Calculated properties

| Formula | Space group | Case | Method | Remark | Result | lab value |
|---|---|---|---|---|---|---|
| thortveitite-type In2Ge2O7 | - | Pt-on-In substitution (PtIn), 1 of 6 replaced | HSEsol | - | computed max. energy gap near E_F 2.145 eV; computed energy gap between occupied and unoccupied states 2.145 eV; net μ_spin per cell 1 Bohr magnetons; highest spin magnetic moment among all atomic sites 0.571 Bohr magnetons | undoped In2Ge2O7 (C2/m): band gap = 4.43 eV |
| Nb1 Pd6 Pt2 | C2/m | (100) surface, 11.1-Å-thick slab | HSE12s | - | computed band-gap energy 0.00 eV | - |
| Ag1 Cu1 In1 Pd2 | R3m | (11-20) surface, 8.7-Å-thick slab | r2SCAN | doubtful: the cells may differ in a second way, such as a distortion that only some of them made, so their differences needn't come from the stated change | surface energy 0.63 J/m2 | - |
| In1 La2 Pd4 Zn3 | P-4m2 | neutral antisite La on the Pd sublattice (LaPd) (site 1 of 3), 30-site supercell | PBEsol | - | density of states within about 0.4 eV of the Fermi energy 0.623 states/eV per atom | - |
| Y6C2NTe3 | C2/m | (010) surface, 16.9 Å film | LDA | doubtful | work function φ 3.21 eV | - |
| Cd2 Hg2 Mg1 S5 | Imm2 | - | HSEsol | - | computed band-gap energy 1.42 eV | - |
| Ni3Au5 | Cmmm | Ag substituting for Au (site 1 of 3), 1 in 20 | PBEsol | - | substitutional energy -0.01 eV | - |
| α-cristobalite SiO2 | P41212 | Pb-on-Si substitution (PbSi), 1 of 8 replaced | r2SCAN+rVV10 | - | computed max. energy gap near E_F 3.640 eV; computed energy gap between occupied and unoccupied states 3.128 eV | undoped SiO2 (phase not stated): band gap = 8.8 eV |
| Al4 La1 Y5 | P4/mmm | - | HSE12 | - | density of states within about 0.2 eV of the Fermi energy 0.421 states/eV per atom | - |
| Sr3PbO5 | P-43m | - | MS1 | - | V/N 19.0 Å³ per atom | - |
| Fe2 Ge1 Hf1 | Fm-3m | (110) surface, 4.2-Å-thick slab | r2SCAN | doubtful | work function φ 3.83 eV | - |
| La2 O6 W1 | Pmn21 | (100) surface, 11.0-Å-thick slab | PBEsol | - | computed minimum direct energy gap 2.833 eV | - |
| Cs2 F5 Na1 Nb1 O1 | I4mm | vanadium-on-Nb substitution, 1 of 4 replaced | r2SCAN | - | substitutional energy -2.13 eV | - |
| Ge1 S1 Se1 Sn1 | P21/m | 2D form, 2 layers thick | rev-vdW-DF2 | - | cleaving energy 0.41 J/m2 | - |
| Au1 Cs1 P1 Rb1 | Amm2 | neutral Au-site vacancy (VAu), 32-atom supercell, elemental reference states | PBEsol | - | ΔE_f 1.79 eV | - |
| Ge1 Hf4 Si1 | I422 | (100) surface, 13.1-Å-thick slab | r2SCAN | - | density of states within about 0.2 eV of the Fermi energy 0.559 states/eV per atom | - |
| Ag1 Pd8 | C2/m | - | GFN1-xTB (tight binding) | - | V/N 16.2 Å³ per atom | - |
| TaNbCo4 | Cmc21 | - | r2SCAN | doubtful | magnetic moment per atom 1.21 μB per atom | - |
| MgCdZnS3 | Cm | neutral Mg vacancy, 36-atom cell, from the pure elements | PET-OMat-S (machine-learned potential) | - | ΔE_f 5.45 eV | - |
| B2 CoGa | - | Sn-on-Ga substitution (SnGa), 1 of 16 replaced | r2SCAN | - | density of states within about 0.4 eV of the Fermi energy 0.476 states/eV per atom; degree of spin polarisation around E_F 24.28 %; net μ_spin per cell 6.961 Bohr magnetons; highest spin magnetic moment among all atomic sites 0.721 Bohr magnetons | - |
| Mg2AlGa3S4Se4 | P1 | - | r2SCAN | - | V/N 23.9 Å³ per atom | - |
| montroydite (HgO) | Pnma | As-on-Hg substitution (AsHg), 1 of 16 replaced | r2SCAN+rVV10 | doubtful | b-axis length 5.277 angstrom | - |
| Au2 Ga1 Sr1 Zn1 | I-4m2 | (100) surface, 10.7-Å-thick slab | HSE06 | - | density of states within about 0.2 eV of the Fermi energy 0.455 states/eV per atom | - |
| Au4 Ba2 Ge1 S4 Se4 Si1 | P2 | - | MACE-MPA-0 (machine-learned potential) | - | S-wave velocity of the polycrystalline material 0.921 km s⁻¹; Debye temperature from elastic constants 101.9 K | - |